Simulation summary

We ran r²SCAN on As4NiPd3Zr3 (space group Pm) and found that its mean Bader charge (Zr) is 1.66 e, its mean Bader charge (Ni) is -0.16 e, its mean Bader charge (Pd) is -0.45 e and its mean Bader charge (As) is -0.87 e. When Au2BaSe4Sn (space group Ama2) is calculated with r2SCAN+rVV10, the mean Bader charge (Ba) is 1.52 e, the mean Bader charge (Au) is -0.01 e, the mean Bader charge (Sn) is 1.25 e and the mean Bader charge (Se) is -0.69 e. We ran r2SCAN+rVV10 on PdRhTe4 (space group P2/m) and found that its mean Bader charge (Pd) is -0.18 e, its mean Bader charge (Rh) is -0.20 e and its mean Bader charge (Te) is 0.09 e. When Li3Sc2Se6U (space group C2/m) is calculated with r²SCAN, the mean Bader charge (Li) is 0.91 e, the mean Bader charge (Sc) is 1.79 e, the mean Bader charge (U) is 1.85 e and the mean Bader charge (Se) is -1.36 e. When Cu2Ni4Zn (space group C2/m) is calculated with r²SCAN, the mean Bader charge (Ni) is -0.08 e, the mean Bader charge (Cu) is 0.01 e and the mean Bader charge (Zn) is 0.29 e. When Na4ThSe4 (space group C2/m) is calculated with r2SCAN+rVV10, the mean Bader charge (Na) is 0.85 e, the mean Bader charge (Th) is 2.25 e and the mean Bader charge (Se) is -1.41 e. When IrRuY2Zn (space group Imm2) is calculated with r²SCAN, the mean Bader charge (Y) is 1.63 e, the mean Bader charge (Ru) is -1.34 e, the mean Bader charge (Ir) is -1.80 e and the mean Bader charge (Zn) is -0.12 e. When F6OsTl (space group R-3m) is calculated with r²SCAN, the mean Bader charge (Tl) is 0.95 e, the mean Bader charge (Os) is 2.74 e and the mean Bader charge (F) is -0.61 e.